With LAK on r²SCAN geometries, we obtain for an O atom (bonded to 3 Ga; 3.98 Å from the defect) at interstitial H (charge -1; as a hydroxyl; nearest metals Ga at 2.2 Å, Ga at 2.3 Å, In at 2.7 Å, Ga at 3.3 Å and Ga at 3.6 Å) in amorphous oxide of In and Ga in the atomic ratio 1:5 (remark: such values missed their lab check; a learned potential made the glass; the structure isn't a minimum in HSE06; it may ionize in a larger cell; metals trap two of the electrons, and in HSE06 such forms are almost never as stable as charge +1) a ¹⁷O quadrupole coupling C_Q (eQV_zz/h) of 4.83 MHz.